## bare GaN(10-10), Mo atom (bonded to 6 C, and to Ga of the surface) of intact adsorbed Mo(CO)6, coverage 1.01 per nm²
r²SCAN+rVV10 results
shortest bond length Mo-C: 2.00 Å
longest bond length Mo-C: 2.27 Å
bond length Mo-Ga (to the surface): 2.96 Å
height above the adsorbate-free surface's top heavy atom: 2.8 Å